DFT results

- rhombohedral Ca3SiO5 (space group R3m): G0W0@r²SCAN calculated E_g (G0W0) 5.70 eV
- Ta8Ru (space group I4/mmm): r²SCAN+rVV10 mean atomic volume 17 Å³/atom